Simulation summary

1. beta-silicon nitride, Ag in an interstitial position, net magnetization 1 μB (q = -2), 0 μB (q = -3): r2SCAN + one-dimensional multiphonon theory with HSE06 coupling (remark: one charge is never the lowest (negative U); the repulsion is overstated; such values missed their lab check badly, and real capture can be far faster) electron capture cross-section σn at 300 K via direct multiphonon emission, defect charge q = -2 before capture 5.8e-22 cm²
2. 4H-silicon carbide, B in an interstitial position, total magnetic moment 0 μB for q = +3 and 1 μB for q = +2, metastable configuration at q = +2: DD-r2SCAN + one-dimensional multiphonon theory with HSE06 coupling (remark: one vibration describes it poorly; from an extrapolated curve; near or past the s-wave limit, so it only shows fast capture; such values missed their lab check badly, and real capture can be far faster) electron capture cross-section σn at 300 K via direct multiphonon emission, defect charge q = +3 before capture 1.6e-13 cm²
3. m-hafnium oxide, substitutional Se impurity at the O site, O site, CN = 4 (Hf), d_avg = 2.20 Å, M = 0 μB (q = +4), 1 μB (q = +3), metastable at q = +3: DD-r2SCAN + one-dimensional multiphonon theory with HSE06 coupling (remark: it has rearranged away from the named sites; one charge is never the lowest (negative U); an unsure charge correction; the host also self-traps holes; the repulsion is overstated; depends on where the coupling is taken; such values missed their lab check badly, and real capture can be far faster) direct NMP hole capture cross section, 300 K, charge state +3 2.1e-23 cm²
4. β-gallium oxide (C2/m), substitutional Cr impurity at the Ga site, Ga site, CN = 4 (O), d_avg = 1.84 Å, M = 1 μB (q = +2), 2 μB (q = +1), metastable at q = +1: r2SCAN + one-dimensional multiphonon theory with HSE06 coupling (remark: from an extrapolated curve; other routes probably dominate; such values missed their lab check badly, and real capture can be far faster) electron capture cross-section σn at 300 K via direct multiphonon emission, defect charge q = +2 before capture 5.7e-21 cm²
5. IGZO (P2/m), defect pair of a Ga-on-Zn antisite and an O vacancy defect, cation-ordered model, O sublattice site surrounded by 2 Ga + 2 Zn at 1.99 Å on average, spin moment 1 μB at charge +2 and 0 μB at charge +1, higher-energy local minimum at charge +2: HISS + one-dimensional multiphonon theory with HSE06 coupling (remark: one charge is never the lowest (negative U); the pair isn't bound at some charges; near or past the s-wave limit, so it only shows fast capture; such values missed their lab check badly, and real capture can be far faster) electron capture cross-section σn at 300 K via direct multiphonon emission, defect charge q = +2 before capture 1.7e-12 cm²
6. wurtzite gallium nitride, defect pair of a substitutional Si impurity at the Ga site and a N vacancy defect, total magnetic moment 1 μB for q = +3 and 0 μB for q = +2, metastable configuration at q = +2: r2SCAN + one-dimensional multiphonon theory with HSE06 coupling (remark: one charge is never the lowest (negative U); the pair isn't bound at some charges; one charge would lose its carrier to a band; other routes probably dominate; such values missed their lab check badly, and real capture can be far faster) electron capture cross-section σn at 300 K via direct multiphonon emission, defect charge q = +3 before capture 1e-19 cm²
7. alpha-alumina (R-3c), O interstitial, net magnetization 1 μB (q = -1), 0 μB (q = -2): HISS + one-dimensional multiphonon theory with HSE06 coupling (remark: one charge is never the lowest (negative U); from an extrapolated curve; other routes probably dominate; depends on where the coupling is taken; such values missed their lab check badly, and real capture can be far faster) direct NMP hole capture cross section, 300 K, charge state -2 2.8e-15 cm²
8. 2H-aluminum nitride, substitutional Hg impurity at the Al site, net magnetization 1 μB (q = 0), 0 μB (q = -1): HSE06 + one-dimensional multiphonon theory (remark: from an extrapolated curve; other routes probably dominate; near or past the s-wave limit, so it only shows fast capture; such values missed their lab check badly, and real capture can be far faster) direct NMP hole capture cross section, 300 K, charge state -1 9.5e-15 cm², direct NMP hole capture cross section, 150 K, charge state -1 1.1e-14 cm², direct NMP hole capture cross section, 450 K, charge state -1 1.1e-14 cm², nonradiative hole capture coefficient at 300 K, direct multiphonon emission, for a centre initially in charge state -1 8.8e-08 cm³/s, apparent activation energy Eσ for hole capture at charge -1, from the cross-section near 300 K 0.00 eV